Ga5As4Sb (Cm), (010) surface, 4.1 Å film
functional: GGA-PBEsol
ionization energy: 5.12 eV

W3S5Te (Cm), sheet, 2 layers
functional: revPBE
remark: doubtful
ionization energy: 4.12 eV

BAs (P63/mmc), sheet, 1 layer
functional: HSE
ionization energy: 5.21 eV

Hg2MgS2Se (I-4m2), (100) surface, 4.2 Å film
functional: GGA-PBEsol
ionization energy: 5.61 eV

BGaN₂ (#156), (11-20) facet, 5.7 Å film
functional: HSE06@PBE
ionization energy: 6.00 eV

aluminum monoselenide (AlSe) (#12), ultrathin sheet, 2 layers
functional: PBE0@PBE
ionization energy: 5.75 eV

ordered Mg₀.₅Zn₀.₅O (#12), (010) facet, 4.5 Å film
functional: GGA-PBEsol
ionization energy: 4.48 eV

tin(IV) sulfide (SnS₂) (#122), (110) facet, 13.0 Å film
functional: rVV10
ionization energy: 6.65 eV
measured: SnS2 (P-3m1): ionisation energy 6.44 eV (single crystal, 300 K, slight surface contamination, possible band bending, XPS)